{"compound": "Hf3Zr3Ge2Si", "space_group": "P-62m", "method": "DFT-PBEsol", "volume per atom [Å3/atom]": 19}
{"compound": "Hf2Pt3Cu3", "space_group": "Pmmm", "system": "at 3 GPa", "method": "DFT-r2SCAN", "D(E) averaged from about 0.2 eV below to about 0.2 eV above EF [states/eV per atom]": 0.645}
{"compound": "CoCu2", "space_group": "P-3m1", "system": "(0001) plane strained biaxially by -3%", "method": "DFT-r2SCAN", "D(E) averaged from about 0.2 eV below to about 0.2 eV above EF [states/eV per atom]": 0.502, "Fermi-surface average of vF [10⁵ m/s]": 5.759, "DOS spin polarization near EF [%]": -48.22, "maximum local spin moment [μB]": 1.915}
{"compound": "Mo2FePt9", "space_group": "P4/mmm", "method": "DFT-PBEsol", "remark": "doubtful", "formation energy per atom [eV/atom]": -0.2}